DFT results

## Li2Cs2SeTe in P4mm
SCAN0 results
calculated E_gap: 4.03 eV

## In2GaAlP3Bi in Cm
MACE-MPA-0 (machine-learned potential) results
formation energy per atom: -0.18 eV/atom

## LiScCaS3 in C2/m
GAM results
electron effective mass m*: 0.58 m₀

## VMoC in Cmmm
r2SCAN meta-GGA results
ρ_calc: 7.434 g/cc
average nearest-neighbor distance: 2.025 Å
unit-cell edge length a: 6.678 Å
b-axis length: 7.120 Å
cell length c: 2.986 Å
average nearest-neighbor distance at the 3-coordinate Mo site: 2.095 Å